With ωB97X-D3(BJ), we obtain for the transition state for Si(CH3)3(OCH3) + Si(OCH3)(OSiH3)3 → Si(CH3)3(OSi(OSiH3)3) + CH3OCH3 in the gas phase (singlet path; second reactant: a molecular model of a methoxy group; surface modeled: silica) a forming C–O bond length of 1.98 Å and a Mayer bond order between the bond-forming C and O atoms of 0.34.

With ωB97M(2) with measured sublimation enthalpies, we obtain for the reaction MoO2Br2(g) + 3/2 Si2H6(g) → Mo(s) + SiBr2(g) + 2 SiO(g) + 9/2 H2(g) (remark: the same calculation in ωB97M-V missed its lab check) a reaction enthalpy at 298 K of 2.10 eV.

Calculations on interstitial N in alpha-quartz SiO2 (space group P3221) (in its lowest form at each charge) with r²SCAN (remark: not checked against measurements) yield a (0/-) level relative to the valence band maximum of 3.96 eV, a pressure coefficient of the (0/-1) transition level relative to the valence band maximum of -80 meV/GPa and a pressure coefficient of the (0/-1) transition level relative to the conduction band, as depth below the CBM of 173 meV/GPa.

Calculations on one Re atom on a substrate-free 1T-PtSe2 single layer with an isolated Se vacancy in the upper atomic plane of Se (landing site for approach from below) with r2SCAN+rVV10 (remark: this method missed its lab check) yield a z − z_mid, with z_mid the mid-plane of the sheet of 0.07 Å.

With r2SCAN ΔSCF on HSE06+D3(BJ) geometries, we obtain for an S atom (bonded to 3 Mo at 2.39 Å; 2.8 Å from the defect's centre; 1.5 Å into the monolayer MoS2 from the interface) at an O dangling bond (backed by one Si) (charge -1; 0.7 Å into the amorphous SiO2 from the interface) in a stack of amorphous SiO2 on single-layer MoS2 (remark: atoms' shifts narrowly missed their lab check; one small model of the interface) a S 2p binding energy shift with respect to the same atom without the defect of -0.63 eV.

With r²SCAN, we obtain for a Fe-on-Mg substitution in rock-salt magnesium oxide (lowest-energy configuration for each charge state) (remark: not checked against measurements) a (+/0) level relative to the valence band maximum of 2.52 eV, a pressure coefficient of the (+1/0) transition level relative to the valence band maximum of 7 meV/GPa and a pressure coefficient of the (+1/0) transition level relative to the conduction band, as depth below the CBM of 54 meV/GPa.

With HSE, we obtain for a Sn-on-Zn substitution in zincite (zinc oxide) (charge +1, spin 1/2, about C3v symmetry, nucleus: Sn with 4 O at 2.01 to 2.02 Å, part of the defect and with the most spin) (remark: probably depends on the cell's size) an atomic spin population (Voronoi partitioning) of 0.174 electrons, a s-orbital spin population in the atom's PAW sphere of 0.179 electrons, a site-projected net spin of p character (PAW sphere) of -0.011 electrons, an atomic d spin population ρd (PAW sphere) of -0.002 electrons and a f-orbital spin population in the atom's PAW sphere of 0.023 electrons.

Calculations on P42/nmc-phase HfO2 whose cation sites are 3.12% Ba and whose O sites are 1.56% vacant, the vacancies compensating the dopant (epitaxially strained to the (111) plane of the polar phase at -1% biaxial strain, in its own lowest-energy orientation, single Hf31BaO63 SQS) with r2SCAN+rVV10 (remark: the tetragonal cell is distorted, and is tetragonal only on average) yield a cell volume per cation of 32.92 Å^3 and a mean in-plane stress (tensile positive) of -3.8 GPa.